Calculated properties

With r2SCAN+rVV10, we obtain for TiSnF₈ in No. 31 a theoretical density of 4.15 g/cc, a formation energy ΔEcp relative to the most competing phases of 36 meV per atom and a cohesive energy of 4.67 eV per atom. Calculations on HfMo in No. 221 with DFT (PBE) yield a theoretical density of 12.40 g/cc, a formation energy ΔEcp relative to the most competing phases of 164 meV per atom, a cohesive energy of 6.32 eV per atom and a density of states at the Fermi level of 1.92 per eV per atom. With r2SCAN+rVV10, we obtain for NbO₂Cl in No. 63 a theoretical density of 4.22 g/cc and a cohesive energy of 5.96 eV per atom. With r2SCAN meta-GGA, we obtain for Na₂SiSe₃ in No. 12 a theoretical density of 3.06 g/cc, a formation energy ΔEcp relative to the most competing phases of 33 meV per atom and a cohesive energy of 3.39 eV per atom. With r2SCAN meta-GGA, we obtain for PbO in P213 a theoretical density of 9.38 g/cc, a formation energy ΔEcp relative to the most competing phases of 60 meV per atom and a cohesive energy of 4.02 eV per atom. In the lab, PbO (litharge (tetragonal), P4/nmm) shows a density of 9.35 g/cm³. In the lab, PbO (phase not stated) shows a cohesive energy of 661.5 kJ/mol, or 3.428 eV per atom (298.15 K, atomisation enthalpy at 298 K). Calculations on FeAsSe in No. 31 with r2SCAN meta-GGA yield a theoretical density of 7.14 g/cc, a cohesive energy of 3.59 eV per atom and a density of states at the Fermi level of 0.09 per eV per atom. In the lab, FeAsSe (arsenopyrite type, P21/c) shows a density of 7.24 g/cm³ (298 K, X-ray density). Calculations on tetragonal CrB in I41/amd with r2SCAN meta-GGA yield a theoretical density of 6.33 g/cc, a cohesive energy of 5.26 eV per atom and a density of states at the Fermi level of 0.474 per eV per atom. Measurements on it find a density of 6200 kg/m³ (tetragonal). With r2SCAN meta-GGA, we obtain for BaTaN2 in P4/nmm a theoretical density of 8.34 g/cc, a formation energy ΔEcp relative to the most competing phases of 152 meV per atom and a density of states at the Fermi level of 0.46 per eV per atom. Calculations on NaLa₂AuO₄ in No. 21 with r2SCAN meta-GGA yield a theoretical density of 6.70 g/cc and a cohesive energy of 5.51 eV per atom. Calculations on MgRh2Sn in Fm-3m with r2SCAN meta-GGA yield a theoretical density of 9.34 g/cc, a cohesive energy of 4.63 eV per atom and a density of states at the Fermi level of 0.40 per eV per atom. With r2SCAN+U, we obtain for BaY₂NiO₅ in No. 71 a theoretical density of 6.11 g/cc and a formation energy ΔEcp relative to the most competing phases of 9 meV per atom. Calculations on Na2Te7 in R-3 with r2SCAN+rVV10 yield a theoretical density of 4.98 g/cc, a formation energy ΔEcp relative to the most competing phases of 161 meV per atom and a cohesive energy of 2.46 eV per atom. With DFT (PBE), we obtain for AlOI in No. 29 a theoretical density of 3.75 g/cc, a formation energy ΔEcp relative to the most competing phases of 58 meV per atom and a cohesive energy of 4.52 eV per atom. With r2SCAN meta-GGA, we obtain for Li3Ni3SnGe in R3m a theoretical density of 6.44 g/cc, a formation energy ΔEcp relative to the most competing phases of 25 meV per atom, a cohesive energy of 3.54 eV per atom and a density of states at the Fermi level of 0.38 per eV per atom. With r2SCAN meta-GGA, we obtain for KAgO in No. 139 a theoretical density of 4.11 g/cc, a formation energy ΔEcp relative to the most competing phases of -58 meV per atom and a cohesive energy of 3.07 eV per atom. In experiments on KAgO (tetragonal, I-4), the density is 4.01 g/cm³ (directly measured density). Calculations on Ga₂(HPO₃)₃ in No. 1 with DFT (PBE) yield a theoretical density of 2.20 g/cc, a formation energy ΔEcp relative to the most competing phases of 42 meV per atom and a cohesive energy of 4.62 eV per atom. With r2SCAN meta-GGA, we obtain for CaZrO₃ in No. 161 a theoretical density of 4.50 g/cc and a cohesive energy of 6.84 eV per atom. Experiment gives CaZrO3 (perovskite type, Pnma) a density of 4.621 g/cm³ (X-ray cell volume). With r2SCAN meta-GGA, we obtain for Lu₂CdS₄ in No. 227 a theoretical density of 5.80 g/cc, a formation energy ΔEcp relative to the most competing phases of -23 meV per atom and a cohesive energy of 4.99 eV per atom. As measured, it has a density of 5.85 g/cm³ (spinel). With r2SCAN meta-GGA, we obtain for MgAl₂Se₄ in No. 227 a theoretical density of 4.20 g/cc, a formation energy ΔEcp relative to the most competing phases of 51 meV per atom and a cohesive energy of 3.83 eV per atom. Calculations on Zr₂Ir₆B in No. 225 with r2SCAN meta-GGA yield a theoretical density of 17.01 g/cc, a cohesive energy of 7.59 eV per atom and a density of states at the Fermi level of 0.358 per eV per atom. Calculations on RbNiF₄ in No. 140 with r2SCAN meta-GGA yield a theoretical density of 4.34 g/cc, a formation energy ΔEcp relative to the most competing phases of 43 meV per atom, a cohesive energy of 3.88 eV per atom and a density of states at the Fermi level of 0.12 per eV per atom. Calculations on BeHCl in No. 14 with r2SCAN+rVV10 yield a theoretical density of 1.73 g/cc, a formation energy ΔEcp relative to the most competing phases of 18 meV per atom and a cohesive energy of 3.39 eV per atom. With r2SCAN meta-GGA, we obtain for GdMgGa in No. 189 a theoretical density of 6.06 g/cc, a formation energy ΔEcp relative to the most competing phases of -53 meV per atom, a cohesive energy of 3.39 eV per atom and a density of states at the Fermi level of 0.14 per eV per atom. Calculations on K₂FeSiO₄ in No. 7 with r2SCAN+U yield a theoretical density of 3.21 g/cc and a formation energy ΔEcp relative to the most competing phases of -6 meV per atom. With r2SCAN meta-GGA, we obtain for Al₃V(OH)₁₂ in No. 1 a theoretical density of 2.86 g/cc, a formation energy ΔEcp relative to the most competing phases of 31 meV per atom and a cohesive energy of 4.56 eV per atom. With r2SCAN+U, we obtain for FeGaSb₂O₈ in No. 47 a theoretical density of 6.28 g/cc. With DFT (PBE), we obtain for Cs₃GaICl₅ in No. 216 a theoretical density of 3.18 g/cc, a formation energy ΔEcp relative to the most competing phases of 59 meV per atom and a cohesive energy of 2.93 eV per atom. With DFT (PBE), we obtain for CeNi4B in P6/mmm a theoretical density of 8.41 g/cc, a formation energy ΔEcp relative to the most competing phases of -19 meV per atom, a cohesive energy of 5.40 eV per atom and a density of states at the Fermi level of 0.90 per eV per atom. Calculations on BaCe₂EuO₆ in No. 26 with r2SCAN meta-GGA yield a theoretical density of 6.75 g/cc, a formation energy ΔEcp relative to the most competing phases of 33 meV per atom, a cohesive energy of 6.36 eV per atom and a density of states at the Fermi level of 1.06 per eV per atom. With r2SCAN meta-GGA, we obtain for CdRhO3 in R-3 a theoretical density of 7.23 g/cc, a formation energy ΔEcp relative to the most competing phases of 73 meV per atom, a cohesive energy of 4.01 eV per atom and a density of states at the Fermi level of 0.38 per eV per atom. With r2SCAN+rVV10, we obtain for CsRb₂GaO₃ in No. 12 a theoretical density of 4.84 g/cc, a formation energy ΔEcp relative to the most competing phases of -1 meV per atom and a cohesive energy of 3.78 eV per atom. Calculations on Li₃Ni₇Zn₂B₆ in No. 21 with r2SCAN meta-GGA yield a theoretical density of 5.89 g/cc, a cohesive energy of 4.61 eV per atom and a density of states at the Fermi level of 0.263 per eV per atom.